Computed values

According to HSE06, the (001) surface plane of baryte-type cesium permanganate (11.9 Å thick layer) has an ionization potential of 8.29 eV.